Simulation summary

We ran r²SCAN on the (001) surface plane of monoclinic Ni2Pd3 (C2/c) and found that its γ_surf is 1.6 J m⁻².